DFT results

Task: estimate the r²SCAN result for In (I4/mmm, No. 139) (body-centred tetragonal structure, in tension along [001], other stresses relaxed) (remark: in r2SCAN the structure is unstable, or nearly so, even before it's strained).
Answer: length of the most stretched In–In bond at 27.5% tensile strain 3.862 Å, length of the most stretched In–In bond at 30% tensile strain 3.913 Å, length of the most stretched In–In bond at 32.5% tensile strain 3.964 Å, length of the most stretched In–In bond at 35% tensile strain 4.016 Å, length of the most stretched In–In bond at 37.5% tensile strain 4.068 Å and length of the most stretched In–In bond at 40% tensile strain 4.120 Å